Computed values

[DFT (PBE)] Cl2 Cs1 I1 Sn1 (space group P4/mmm): theoretical density = 3.712 g/cm³, average nearest-neighbor distance ⟨d_NN⟩ = 3.119 angstrom, a-axis lattice constant = 5.628 angstrom, unit cell dimension c = 6.347 angstrom, average distance between I and its 2 nearest neighbours = 3.174 angstrom